Computed values

Formula	Space group	System	Theory	Remark	Result
γ-Zn$_{8}$Ag$_{5}$	-	Al replacing Zn (12-fold site), substitution level 1/16	PBEsol	doubtful: the k-mesh, or the interpolation on it, may be too coarse	density of states within about 0.4 eV of the Fermi level 0.166 states/eV per atom
CoAgCu2	P3m1	-	LDA	-	density of states within about 0.4 eV of the Fermi level 0.764 states/eV per atom; spin polarisation near the Fermi level -56.85 %; largest spin moment on one atom 1.654 μB
C49 TiSi2	Cmcm	Sb substituting for Si (12-fold site), 12.5% Sb	PBEsol	-	density of states within about 0.4 eV of the Fermi level 0.442 states/eV per atom
bcc Ta	-	-	PBE	-	density of states within about 0.4 eV of the Fermi level 1.264 states/eV per atom
hexagonal MoHfN$_{2}$	P-6m2	Zr replacing Hf, 25% Zr-doped	PBEsol	doubtful: differences from other cells or methods may come from unequal k-meshes, smearings or other settings	density of states within about 0.4 eV of the Fermi level 0.540 states/eV per atom
tetragonal Ga$_{5}$W$_{2}$	P4/mbm	-	PBEsol	-	density of states within about 0.4 eV of the Fermi level 0.414 states/eV per atom
rhombohedral Ti$_{8}$C$_{5}$	R-3m	neutral interstitial N, 26-atom host supercell	PBEsol	doubtful: the average over energy may be far from the value at the Fermi level itself, and can even change the other way	density of states within about 0.4 eV of the Fermi level 0.451 states/eV per atom
trigonal Mo$_{2}$WNbS$_{8}$	P3m1	neutral antisite W on the Mo sublattice (site 1 of 2), 36-atom host supercell	rev-vdW-DF2	-	density of states within about 0.4 eV of the Fermi level 0.187 states/eV per atom
hexagonal PdBi	P6$_{3}$/mmc	Sb replacing Bi, 6.25% Sb-doped	PBE	-	density of states within about 0.4 eV of the Fermi level 0.506 states/eV per atom
trigonal WTaS$_{3}$Te	P3m1	neutral antisite W on the S sublattice (site 2 of 3), 24-atom host supercell	optB88-vdW	-	density of states within about 0.4 eV of the Fermi level 0.412 states/eV per atom
trigonal Si$_{4}$Ge$_{3}$Sn	P3m1	-	LAK	-	density of states within about 0.4 eV of the Fermi level 0.039 states/eV per atom
trigonal Fe$_{5}$Mn	P-3m1	Cr replacing Fe (next to 6 Fe and 2 Mn), 20% Cr-doped	optB86b-vdW	doubtful	density of states within about 0.4 eV of the Fermi level 0.983 states/eV per atom; spin polarisation near the Fermi level 4.35 %; net spin moment of the cell 8.547 μB; largest spin moment on one atom 2.052 μB
cubic Al$_{4}$Ru$_{3}$Ni	Im-3m	Pt replacing Ni, substitution level 1/4	PW91	doubtful	density of states within about 0.4 eV of the Fermi level 0.510 states/eV per atom
tetragonal HgCuBa$_{2}$S$_{4}$	P4/mmm	neutral Cu vacancy defect, 32-atom host supercell	PBEsol	doubtful	density of states within about 0.4 eV of the Fermi level 0.187 states/eV per atom
trigonal TiS$_{2}$	P-3m1	neutral S self-interstitial, 27-atom host supercell	PBE+D3(BJ)	-	density of states within about 0.4 eV of the Fermi level 0.309 states/eV per atom
cubic Pb$_{3}$K	Pm-3m	-	PBE	doubtful	density of states within about 0.4 eV of the Fermi level 0.483 states/eV per atom
1T-TiSe$_{2}$	P-3m1	neutral interstitial Li, biaxial ε$_{∥}$ = -3.6% on (0001), 27 atoms/cell	PBEsol	-	density of states within about 0.4 eV of the Fermi level 0.366 states/eV per atom
orthorhombic WTi$_{2}$Si$_{6}$	C222	-	LAK	-	density of states within about 0.4 eV of the Fermi level 0.270 states/eV per atom
cubic double perovskite MoFeBa$_{2}$O$_{6}$	-	W replacing Mo, substitution level 1/4	PBE	-	density of states within about 0.4 eV of the Fermi level 0.218 states/eV per atom; spin polarisation near the Fermi level -97.59 %; net spin moment of the cell 16 μB; largest spin moment on one atom 3.575 μB
hexagonal Mo$_{3}$TiN$_{4}$	P-6m2	-	PW91	-	density of states within about 0.4 eV of the Fermi level 0.447 states/eV per atom
MgYAg	P31m	Ga substituting for Ag (9-fold site), 1 in 9	PBEsol	-	density of states within about 0.4 eV of the Fermi level 0.815 states/eV per atom
CaZn5	P6/mmm	-	r²SCAN	doubtful	density of states within about 0.4 eV of the Fermi level 0.320 states/eV per atom
trigonal NbTa$_{3}$Si$_{4}$C$_{8}$	P3m1	Sb replacing Si (site 4 of 4), 25% Sb-doped	SCAN	-	density of states within about 0.4 eV of the Fermi level 0.248 states/eV per atom
monoclinic MoNbS$_{3}$	P2$_{1}$/m	-	WC	-	density of states within about 0.4 eV of the Fermi level 0.393 states/eV per atom